{"formula": "thermal ALD of Rh on Rh(111) from [RhCl(CO)2]2, then O2", "case": "doses: 10 Pa for 2 s then 100 Pa for 10 s, with 5 s purges", "xc": "a mean-field microkinetic model on rev-vdW-DF2 (worse than guessing on published processes)", "remark": "this model missed its lab check; the model has no sink for the precursor's carbon, so any that stays limits growth; by-products leave only because the model's crowding weakens their binding; unlimited, CVD-like growth from an endless supply of gas", "net Rh growth per cycle (400 °C) [atoms/nm²]": 280}